With PET-MAD-S 1.6 (machine-learned potential), we obtain for CdSr3F8 in #12 a V/N of 15.3 Å³/atom.